Simulation summary

Q: What does GGA-PBEsol give for CuFeNaSeTe (space group #156)?
A: The net magnetization is 0.73 μB/atom.

Task: estimate the r2SCAN meta-GGA result for CoPd4In3 (space group P2/m).
Answer: net magnetization 0.00 μB/atom

Q: What does DFT-LDA give for CrFeIr2 (space group #47) (+3% biaxial strain in the (001) plane)?
A: The net magnetization is 0.50 μB/atom.

Q: What does B1WC give for Cs2NaMnH6 (space group P-3m1) (-1.5% biaxial strain in the (0001) plane)?
A: The net magnetization is 0.20 μB/atom.

Task: estimate the SOGGA11 result for TaFe4Hg (space group F-43m).
Answer: net magnetization 1.05 μB/atom

Task: estimate the TM result for Rb2UBr6 (space group Fm-3m).
Answer: net magnetization 0.22 μB/atom

Task: estimate the r2SCAN meta-GGA result for Co5Pd4 (space group #139).
Answer: net magnetization 1.22 μB/atom

Task: estimate the HSE06 hybrid DFT result for Ag2CoCu2 (space group #139) (+2% biaxial strain in the (001) plane, other dimensions held).
Answer: net magnetization 0.36 μB/atom

Q: What does DFT-LDA give for CrIr6V (space group #123)?
A: The net magnetization is 0.15 μB/atom.

Task: estimate the optB86b-vdW result for CoFeNi10Pd4 (space group #12) (+1% uniaxial strain along [010]).
Answer: net magnetization 0.72 μB/atom

Task: estimate the HSE06 hybrid DFT result for Mn2Fe3Al4 (space group P-3m1) (at 12 GPa) (remark: doubtful).
Answer: net magnetization 1.14 μB/atom

Task: estimate the DFT-LDA result for L12 Fe3Pt (+4.5% uniaxial strain along [110]).
Answer: net magnetization 2.11 μB/atom
As measured, unstrained Fe3Pt (Cu3Au (L1_2) type, ordered, Pm-3m) has a saturation moment per atom of 2.2 μB (extrapolated to 0 K, magnetization).

Task: estimate the PBEsol+SOC result for Co7Cr (space group #123) (-3% biaxial strain in the (001) plane) (remark: doubtful).
Answer: net magnetization 0.88 μB/atom

Task: estimate the HSE06 hybrid DFT result for Te6TiVZr (space group #8) (+1.6% biaxial strain in the (001) plane).
Answer: net magnetization 0.20 μB/atom

Q: What does BEEF-vdW give for Mn2IrCo2PdGa2 (space group P-4m2) (-1.2% biaxial strain in the (001) plane)?
A: The net magnetization is 1.14 μB/atom.

Task: estimate the r2SCAN meta-GGA result for Au3Fe2Ir2Pt (space group #47) (+0.8% biaxial strain in the (010) plane).
Answer: net magnetization 1.13 μB/atom

Task: estimate the AM05 result for Fe2Te3Tl (space group #63) (spins up-down-up-down).
Answer: net magnetization 0.00 μB/atom

Q: What does r2SCAN+rVV10 give for MoSe2Te4V2 (space group #156) (on the lattice of Nb2MoSe2Te4)?
A: The net magnetization is 0.22 μB/atom.

Task: estimate the GGA-PBEsol result for Co8Fe2NbW (space group #115).
Answer: net magnetization 0.97 μB/atom

Task: estimate the GGA-PBEsol result for Ge3Nb2V2 (space group #166) (on the lattice of Ti2Nb2Ge3).
Answer: net magnetization 0.25 μB/atom

Task: estimate the GGA-PBEsol result for MgMn6Se5Te2 (space group #160).
Answer: net magnetization 2.11 μB/atom

Q: What does WC give for O8Ti3V (space group #71) (+1.5% biaxial strain in the (100) plane)?
A: The net magnetization is 0.08 μB/atom.

Q: What does DFT-LDA give for MoReSe4 (space group #187)?
A: The net magnetization is 0.00 μB/atom.

Q: What does GGA-PBEsol give for Co3PdPt (space group #160) (spins ferromagnetic)?
A: The net magnetization is 1.18 μB/atom.